Computed values

uranium cobalt boride UCo4B [P6/mmm, No. 191], (10-10) surface plane, U2Co2 termination above CoB by r²SCAN => work function φ 3.60 eV
Hf3Pd4P3 [Pnma], (100) surface, ending in HfP over Hf by r²SCAN => mean of the two principal surface stresses (tension positive) 2.7 N/m